DFT-r2SCAN gives Nd₃O₃(PO₄) (No. 12) a hole mass 18° off the ab-plane normal of 2.6 m_0 and an effective hole mass along a direction 18° from the a axis of 3.5 m_0.